hexagonal Ta4N2PAs in P-6m2, hexagonal, in the unit cell of V4N2PAs
functional: r²SCAN
density of states within about 0.2 eV of the Fermi energy: 0.438 states/eV per atom

tetragonal Cd3Pt4Zn in I4/mmm, tetragonal
functional: optPBE-vdW
density of states within about 0.2 eV of the Fermi energy: 0.268 states/eV per atom